Simulation summary

1. orthorhombic W3B (Cmcm): r2SCAN volume per atom 13.3 Å³ per atom
2. Co3Si (Pmmn), (100) surface, 5.9 Å film: r2SCAN surface energy per unit area 1.82 J m-2
3. CaLaPd4Ga2, (11-20) surface slab, about 9 Å thick, with Sr for the outermost Ca: HSE06 (remark: doubtful: this k-mesh is coarse for a metal) work function Φ 3.25 eV
4. Ti3GaO (Cmcm), Zr substituting for Ti (site 2 of 2), 1 in 18: r2SCAN substitutional energy 0.32 eV